Simulation summary

Calculations on ZrAsP [P4/nmm] with a learned potential, harmonic, on a structure that the potential relaxed and DFT didn't yield a lowest zone-center optical phonon frequency (MLIP, imaginary shown as negative) of 65 1/cm, a highest Γ-point phonon frequency without LO-TO splitting (machine-learning potential) of 338 1/cm, a lowest vibrational wavenumber among modes that double the unit cell (machine-learned force field, negative when imaginary) of 36 1/cm, a most negative phonon frequency (MLIP, 0 if no imaginary modes) of 0 1/cm, a highest phonon frequency from a machine-learned interatomic potential of 340 1/cm and a mean phonon frequency ⟨ω⟩ (MLIP) of 206 1/cm.

With a learned potential, harmonic, on a structure that the potential relaxed and DFT didn't, we obtain for CaBe3O4 [P-62c] a lowest zone-center optical phonon frequency (MLIP, imaginary shown as negative) of -143 1/cm, a highest Γ-point phonon frequency without LO-TO splitting (machine-learning potential) of 1076 1/cm, a lowest vibrational wavenumber among modes that double the unit cell (machine-learned force field, negative when imaginary) of -133 1/cm, a most negative phonon frequency (MLIP, 0 if no imaginary modes) of -143 1/cm and a highest phonon frequency from a machine-learned interatomic potential of 1177 1/cm.

With PET-MAD, harmonic (on a structure that the potential relaxed and DFT didn't), we obtain for NaAlGe3O8 [Cm] a lowest zone-center optical phonon frequency (MLIP, imaginary shown as negative) of 53 1/cm, a highest Γ-point phonon frequency without LO-TO splitting (machine-learning potential) of 856 1/cm, a lowest vibrational wavenumber among modes that double the unit cell (machine-learned force field, negative when imaginary) of -75 1/cm, a most negative phonon frequency (MLIP, 0 if no imaginary modes) of -75 1/cm and a highest phonon frequency from a machine-learned interatomic potential of 884 1/cm.

With a learned potential, harmonic, on a structure that the potential relaxed and DFT didn't, we obtain for VNi2Pd4Pt3 [P2/m] a lowest zone-center optical phonon frequency (MLIP, imaginary shown as negative) of 56 1/cm, a highest Γ-point phonon frequency without LO-TO splitting (machine-learning potential) of 282 1/cm, a lowest vibrational wavenumber among modes that double the unit cell (machine-learned force field, negative when imaginary) of 27 1/cm, a most negative phonon frequency (MLIP, 0 if no imaginary modes) of 0 1/cm, a highest phonon frequency from a machine-learned interatomic potential of 294 1/cm and a mean phonon frequency ⟨ω⟩ (MLIP) of 157 1/cm.

With a learned potential, harmonic, on a structure that the potential relaxed and DFT didn't, we obtain for Lu4Pd3 [I4/mmm] a lowest zone-center optical phonon frequency (MLIP, imaginary shown as negative) of 47 1/cm, a highest Γ-point phonon frequency without LO-TO splitting (machine-learning potential) of 136 1/cm, a lowest vibrational wavenumber among modes that double the unit cell (machine-learned force field, negative when imaginary) of 24 1/cm, a most negative phonon frequency (MLIP, 0 if no imaginary modes) of 0 1/cm, a highest phonon frequency from a machine-learned interatomic potential of 139 1/cm and a mean phonon frequency ⟨ω⟩ (MLIP) of 89 1/cm.

With a learned potential, harmonic, on a structure that the potential relaxed and DFT didn't, we obtain for Bi2MnO6 [P312] a lowest zone-center optical phonon frequency (MLIP, imaginary shown as negative) of 92 1/cm, a highest Γ-point phonon frequency without LO-TO splitting (machine-learning potential) of 615 1/cm, a lowest vibrational wavenumber among modes that double the unit cell (machine-learned force field, negative when imaginary) of 39 1/cm, a most negative phonon frequency (MLIP, 0 if no imaginary modes) of 0 1/cm, a highest phonon frequency from a machine-learned interatomic potential of 647 1/cm and a mean phonon frequency ⟨ω⟩ (MLIP) of 337 1/cm.

With a learned potential, harmonic, on a structure that the potential relaxed and DFT didn't, we obtain for Hf5Ge3Si [P6_3/mcm] a lowest zone-center optical phonon frequency (MLIP, imaginary shown as negative) of 59 1/cm, a highest Γ-point phonon frequency without LO-TO splitting (machine-learning potential) of 398 1/cm, a lowest vibrational wavenumber among modes that double the unit cell (machine-learned force field, negative when imaginary) of 44 1/cm, a most negative phonon frequency (MLIP, 0 if no imaginary modes) of 0 1/cm, a highest phonon frequency from a machine-learned interatomic potential of 398 1/cm and a mean phonon frequency ⟨ω⟩ (MLIP) of 166 1/cm.

Calculations on LiInO2 [R-3m] (element: Li) with PET-MAD, harmonic (on a structure that the potential relaxed and DFT didn't) yield a lowest zone-center optical phonon frequency (MLIP, imaginary shown as negative) of 102 1/cm, a highest Γ-point phonon frequency without LO-TO splitting (machine-learning potential) of 509 1/cm, a lowest vibrational wavenumber among modes that double the unit cell (machine-learned force field, negative when imaginary) of 55 1/cm and a highest phonon frequency from a machine-learned interatomic potential of 585 1/cm.